First-principles data

We ran GGA-PBE on a substitutional F impurity at the O site (next to 2 Zr) in HZO (P-4m2, tetragonal) (12.5% F doping) and found that its calculated maximum bandgap in the neighbourhood of the Fermi energy is 3.138 eV and its calculated gap between the highest occupied and lowest unoccupied levels is 0.229 eV.